DFT results

MoMnAs (P-43m, no. 215), -0.75% uniaxial strain along [110] by PBEsol → DOS within ~0.4 eV of E_F 0.469 states/eV per atom, E_strained − E_unstrained 0.507 meV atom⁻¹, uniaxial tensile stress (negative in compression) -1.455 GPa
Ce₂Ni₄InSi₃ (P-4m2, no. 115) by PBEsol → E_form -0.69 eV atom⁻¹